β-SiC, V(Si)-Te(Si) pair, lowest-energy state along the hop path
functional: DFT-HSE06
remark: depends on the cell's size; not checked against measurements
lowest eigenvalue of the elastic dipole tensor in charge state 0 (positive for lattice expansion): -29.9 eV
middle principal value of the elastic dipole tensor Pij at q = 0 (positive = expands the crystal): 5.4 eV
largest principal value of the elastic dipole tensor in charge state 0 (positive for lattice expansion): 12.0 eV